Ba2Pd4AuSb3 (P-4m2) by r2SCAN -> theoretical density 8.75 g cm⁻³
orthorhombic Y₂Ru₂In (Immm) by r2SCAN -> ωp 3.76 eV, square root of the mean-square Fermi velocity 4.20 ×10⁵ m/s, λ × ρ0 16.2 ×10⁻¹⁶ Ω m², minimum plasma frequency 3.00 eV, maximum plasma energy ħω_p 4.31 eV, ρλ along the most favorable axis 14.5 ×10⁻¹⁶ Ω m²
monoclinic KLiCrCl₆ (C2) by r²SCAN+U+rVV10 -> Li NQCC (absolute value) 0.023 MHz, frequency of the uppermost Li NQR line 0.012 MHz, chromium electric field gradient (Vzz) -6.36 ×10²¹ V/m², ηQ(Cr) 0.02, Cr NQCC (absolute value) 23.1 MHz, frequency of the uppermost Cr NQR line 11.5 MHz
Tl3NpF7 (Cm) by r²SCAN+U -> minimum Np–F interatomic distance 2.18 Å, minimum Tl–F interatomic distance 2.51 Å
tetragonal Hf₂TiRu (P4/mmm) by r2SCAN -> shear modulus μ 66.9 GPa, Young's modulus E 173 GPa, Poisson's ratio σ 0.29, theoretical density 11.4 g cm⁻³, hydrostatic bulk modulus 135 GPa, universal anisotropic index 0.36
monoclinic HfTa₆Mo₂ (C2/m) by r2SCAN -> Hf 5d orbital occupancy per atom 3.0, mean energy of the filled hafnium 5d states measured from the Fermi level -1.80 eV, Ta 5d orbital occupancy per atom 4.0, mean energy of the filled tantalum 5d states measured from the Fermi level -1.89 eV, Mo 4d orbital occupancy per atom 5.4, mean energy of the filled molybdenum 4d states measured from the Fermi level -1.92 eV
cubic Sr₂RhHfO₆ (Fm3̄m) by r2SCAN -> magnetization M 0.10 μB/atom
cubic HfTcCoSn (F4̄3m) by r2SCAN -> N(EF) including spin-orbit coupling 0.03 per eV per atom